θ-aluminum(III) oxide in #12, Si–Mg defect pair (Si(Al)–Mg(Al)), charge -1, spin 1/2, on the Al site with 4 O at a mean 1.77 Å and the Al site with 6 O at a mean 1.93 Å, about C1 symmetry, nucleus: O with 1 Si at 1.71 Å and 2 Al at 1.87 to 1.90 Å, 1.71 Å from the atom with the most spin
functional: HSE06 hybrid DFT
remark: this charge is never the stable one
p-orbital spin population in the atom's PAW sphere: 0.042 electrons

hafnium zirconate in #7, Pt at the Hf position (Pt(Hf)), polar orthorhombic phase, Hf and Zr in alternate (001) planes, charge -3, spin 1/2, about C1 symmetry, nucleus: O with 1 Hf at 1.99 Å, 1 Zr at 2.07 Å and 1 Pt at 2.26 Å, 2.26 Å from the atom with the most spin
functional: HSE06 hybrid DFT
remark: this charge is never the stable one
p-orbital spin population in the atom's PAW sphere: 0.108 electrons

HfO2 in Pca21, Y on Hf's site next to a vacancy of O, charge +2, spin 1/2, on the O site with 3 Hf at a mean 2.10 Å, about C1 symmetry, nucleus: O with 3 Hf at 2.11 to 2.17 Å and 1 Y at 2.82 Å, 2.63 Å from the atom with the most spin
functional: HSE06 hybrid DFT
remark: the electron may be partly the host's own
p-orbital spin population in the atom's PAW sphere: 0.028 electrons